cobalt in P63/mmc, freestanding 2.38-nm-thick (0001)-oriented thin film, 12-layer slab by DFT-PBEsol (remark: not checked against measurements) → formation energy per atom relative to the parent bulk crystal at 0 K 0.137 eV/atom, excess energy per unit nominal surface area at 0 K 2.52 J/m²
HfSi2 in Cmcm, free-standing 0.47 nm thick (110) film, 8 atomic layers, both faces Si-terminated and cut 0.38 Å above the next Si layer by PBEsol on rescaled r²SCAN geometries (remark: not checked against measurements) → E − E_bulk per atom (0 K, μ of excess atoms set to that of diamond-cubic Si) 0.729 eV/atom, excess energy per unit nominal surface area at 0 K with diamond-structure silicon as the reference for surplus atoms 1.73 J/m²
diplatinum silicide in I4/mmm, freestanding 1.65-nm-thick (101)-oriented thin film, 15-atomic-layer slab, Pt-terminated on both sides, unrelaxed spacing of 0.82 Å to the subsurface Si layer by DFT-r2SCAN (remark: not checked against measurements) → formation energy per atom relative to the parent bulk crystal at 0 K 0.165 eV/atom, excess energy per unit nominal surface area at 0 K 1.41 J/m²
Os2Al3 in I4/mmm, free-standing 0.71 nm thick (001) film, 5 atomic layers, both faces Al-terminated and cut 1.26 Å above the next Os layer by RPBE on rescaled r²SCAN geometries (remark: not checked against measurements) → formation energy per atom relative to the parent bulk crystal at 0 K 0.368 eV/atom, excess energy per unit nominal surface area at 0 K 1.49 J/m²
tantalum nitride in Fm-3m, unsupported nanowire of diameter 0.61 nm with its axis along [100], made, 12 atoms per unit cell, composition Ta6N6 by DFT-r2SCAN (remark: not checked against measurements; partly reconstructed from the ideal cut) → formation energy per atom relative to the parent bulk crystal at 0 K 0.666 eV/atom, excess energy per unit nominal surface area at 0 K 1.52 J/m²
Ni2Al3 in P-3m1, free-standing 0.66 nm diameter [2-1-10] nanowire, 10 atoms per repeat, as Al6Ni4 by RPBE on rescaled r²SCAN geometries (remark: not checked against measurements) → formation energy per atom relative to the parent bulk crystal at 0 K 0.967 eV/atom, excess energy per unit nominal surface area at 0 K 1.82 J/m²
Al2Sc intermetallic in Fd-3m, freestanding 0.5-nm-thick (100)-oriented thin film, 5 atomic planes thick, aluminum outermost on each side by DFT-r2SCAN (remark: not checked against measurements) → energy ΔE above the bulk crystal at T = 0 K with Al metal as the reservoir for atoms in excess of stoichiometry 0.590 eV/atom, excess energy normalised by nominal surface area (T = 0 K, extra atoms referred to aluminum metal) 1.32 J/m²
tungsten carbide in P-6m2, unsupported nanowire of diameter 0.43 nm with its axis along [0001], made, 4 atoms per unit cell, composition W2C2 by RPBE on rescaled r²SCAN geometries (remark: not checked against measurements; partly reconstructed from the ideal cut) → formation energy per atom relative to the parent bulk crystal at 0 K 2.400 eV/atom, excess energy per unit nominal surface area at 0 K 3.93 J/m²
titanium trialuminide in I4/mmm, freestanding 3.21-nm-thick (001)-oriented thin film, D022-ordered, 15-monolayer slab, Al termination at both surfaces by RPBE on rescaled r²SCAN geometries (remark: not checked against measurements) → energy ΔE above the bulk crystal at T = 0 K with Al metal as the reservoir for atoms in excess of stoichiometry 0.071 eV/atom, excess energy normalised by nominal surface area (T = 0 K, extra atoms referred to aluminum metal) 1.15 J/m²
OsAl intermetallic in Pm-3m, freestanding 1.95-nm-thick (100)-oriented thin film, 13 atomic planes thick, aluminum outermost on each side by DFT-r2SCAN (remark: not checked against measurements) → energy ΔE above the bulk crystal at T = 0 K with Al metal as the reservoir for atoms in excess of stoichiometry 0.078 eV/atom, excess energy normalised by nominal surface area (T = 0 K, extra atoms referred to aluminum metal) 0.90 J/m²
Al3Ir intermetallic in P63/mmc, freestanding 1.94-nm-thick (10-10)-oriented thin film, 16 atomic planes thick, aluminum outermost on each side by DFT-r2SCAN (remark: not checked against measurements; partly reconstructed from the ideal cut) → energy ΔE above the bulk crystal at T = 0 K with Al metal as the reservoir for atoms in excess of stoichiometry 0.143 eV/atom, excess energy normalised by nominal surface area (T = 0 K, extra atoms referred to aluminum metal) 1.45 J/m²
titanium monosilicide in Pnma, unsupported nanowire of diameter 1.06 nm with its axis along [001], made, 30 atoms per unit cell, composition Ti15Si15 by RPBE on rescaled r²SCAN geometries (remark: not checked against measurements) → formation energy per atom relative to the parent bulk crystal at 0 K 0.598 eV/atom, excess energy per unit nominal surface area at 0 K 1.69 J/m²
iridium in Fm-3m, unsupported nanowire of diameter 2.04 nm with its axis along [100], made, 88 atoms/cell by RPBE on rescaled r²SCAN geometries (remark: not checked against measurements) → formation energy per atom relative to the parent bulk crystal at 0 K 0.493 eV/atom, excess energy per unit nominal surface area at 0 K 2.76 J/m²
zirconium trialuminide in I4/mmm, unsupported nanowire of diameter 0.96 nm with its axis along [110], made, D0_23, 24-atom axial repeat (Al18Zr6) by DFT-r2SCAN (remark: not checked against measurements; magnetic here, unlike the bulk, perhaps spuriously) → formation energy per atom relative to the parent bulk crystal at 0 K 0.781 eV/atom, excess energy per unit nominal surface area at 0 K 1.75 J/m²
Ta2Si in I4/mcm, free-standing 0.45 nm diameter [100] nanowire, 6 atoms per repeat, as Ta4Si2 by DFT-r2SCAN (remark: not checked against measurements) → formation energy per atom relative to the parent bulk crystal at 0 K 2.550 eV/atom, excess energy per unit nominal surface area at 0 K 2.84 J/m²
osmium monosilicide in Pm-3m, unsupported nanowire of diameter 0.44 nm with its axis along [111], made, 6 atoms per unit cell, composition Os3Si3 by DFT-r2SCAN (remark: not checked against measurements; magnetic here, unlike the bulk, perhaps spuriously) → formation energy per atom relative to the parent bulk crystal at 0 K 1.904 eV/atom, excess energy per unit nominal surface area at 0 K 2.62 J/m²
titanium aluminide in P4/mmm, freestanding 3.01-nm-thick (111)-oriented thin film, slab of 13 atomic layers, Miller indices based on the 4-atom cell by RPBE on rescaled r²SCAN geometries (remark: not checked against measurements) → formation energy per atom relative to the parent bulk crystal at 0 K 0.105 eV/atom, excess energy per unit nominal surface area at 0 K 1.54 J/m²
tantalum disilicide in P6222, freestanding 0.22-nm-thick (0001)-oriented thin film, 1-atom-thick layer by PBEsol on rescaled r²SCAN geometries (remark: not checked against measurements; the relaxation wasn't fully converged) → formation energy per atom relative to the parent bulk crystal at 0 K 2.156 eV/atom, excess energy per unit nominal surface area at 0 K 2.63 J/m²
Nb3Al in Pm-3n, free-standing 1.24 nm thick (100) film, 9 atomic layers, both faces Al/Nb-terminated by RPBE on rescaled r²SCAN geometries (remark: not checked against measurements) → energy ΔE above the bulk crystal at T = 0 K with Al metal as the reservoir for atoms in excess of stoichiometry 0.312 eV/atom, excess energy normalised by nominal surface area (T = 0 K, extra atoms referred to aluminum metal) 1.73 J/m²
Al3Hf intermetallic in I4/mmm, freestanding 0.81-nm-thick (101)-oriented thin film, D0₂₂ phase, N = 9 layers, Al-terminated both sides, cut at 0.90 Å above the next Al layer by RPBE on rescaled r²SCAN geometries (remark: not checked against measurements; partly reconstructed from the ideal cut) → energy ΔE above the bulk crystal at T = 0 K with Al metal as the reservoir for atoms in excess of stoichiometry 0.356 eV/atom, excess energy normalised by nominal surface area (T = 0 K, extra atoms referred to aluminum metal) 1.32 J/m²
Pd2Al3 in P-3m1, free-standing 1.03 nm thick (0001) film, 10 atomic layers, both faces Al-terminated and cut 1.02 Å above the next Pd layer by PBEsol on rescaled r²SCAN geometries (remark: not checked against measurements) → formation energy per atom relative to the parent bulk crystal at 0 K 0.305 eV/atom, excess energy per unit nominal surface area at 0 K 1.59 J/m²
Pt2Al3 intermetallic in P-3m1, unsupported nanowire of diameter 0.81 nm with its axis along [0001], made, 17 atoms per unit cell, composition Al10Pt7 by DFT-r2SCAN (remark: not checked against measurements) → energy ΔE above the bulk crystal at T = 0 K with Pt metal as the reservoir for atoms in excess of stoichiometry 0.824 eV/atom, excess energy normalised by nominal surface area (T = 0 K, extra atoms referred to platinum metal) 1.69 J/m²
trimolybdenum silicide in Pm-3n, freestanding 0.74-nm-thick (111)-oriented thin film, 11 atomic planes thick, silicon outermost on each side by DFT-r2SCAN (remark: not checked against measurements) → E − E_bulk per atom (0 K, μ of excess atoms set to that of diamond-cubic Si) 0.662 eV/atom, excess energy per unit nominal surface area at 0 K with diamond-structure silicon as the reference for surplus atoms 2.69 J/m²
TiSi2 in Cmcm, free-standing 0.8 nm thick (110) film, 14 atomic layers, both faces Si-terminated and cut 0.40 Å above the next Si layer by DFT-r2SCAN (remark: not checked against measurements) → E − E_bulk per atom (0 K, μ of excess atoms set to that of diamond-cubic Si) 0.424 eV/atom, excess energy per unit nominal surface area at 0 K with diamond-structure silicon as the reference for surplus atoms 1.91 J/m²
nickel monoaluminide in Pm-3m, unsupported nanowire of diameter 1.92 nm with its axis along [111], made, 122 atoms per unit cell, composition Al61Ni61 by DFT-r2SCAN (remark: not checked against measurements) → formation energy per atom relative to the parent bulk crystal at 0 K 0.302 eV/atom, excess energy per unit nominal surface area at 0 K 1.98 J/m²
titanium in P63/mmc, freestanding 1.16-nm-thick (0001)-oriented thin film, 5-layer slab by PBEsol on rescaled r²SCAN geometries (remark: not checked against measurements) → formation energy per atom relative to the parent bulk crystal at 0 K 0.393 eV/atom, excess energy per unit nominal surface area at 0 K 2.16 J/m²
WSi2 in I4/mmm, free-standing 2 nm diameter [110] nanowire, 106 atoms per repeat, as W36Si70 by DFT-r2SCAN (remark: not checked against measurements) → energy ΔE above the bulk crystal at T = 0 K with W metal as the reservoir for atoms in excess of stoichiometry 0.442 eV/atom, excess energy normalised by nominal surface area (T = 0 K, extra atoms referred to tungsten metal) 2.63 J/m²
TiN in Fm-3m, free-standing 5.08 nm thick (100) film, 24 atomic layers by DFT-r2SCAN (remark: not checked against measurements) → formation energy per atom relative to the parent bulk crystal at 0 K 0.034 eV/atom, excess energy per unit nominal surface area at 0 K 1.47 J/m²
Ru2Si (ruthenium silicide) in Pnma, unsupported nanowire of diameter 0.61 nm with its axis along [100], made, 12 atoms per unit cell, composition Ru8Si4 by DFT-r2SCAN (remark: not checked against measurements; magnetic here, unlike the bulk, perhaps spuriously) → formation energy per atom relative to the parent bulk crystal at 0 K 1.453 eV/atom, excess energy per unit nominal surface area at 0 K 2.75 J/m²